Simulation summary

## HfSnZnN [Cmcm, orthorhombic]
r²SCAN results
bulk modulus: 49 GPa

## RuPtNi2Al2 [P4mm, tetragonal]
HSE06 results
density of states within about 0.4 eV of the Fermi level: 0.572 states/eV per atom